Compound  Space group  System  Method  Volume per atom [Å³ per atom]
MgCd3ZnTe5  Cm  -1% (001) biaxial strain  r²SCAN  33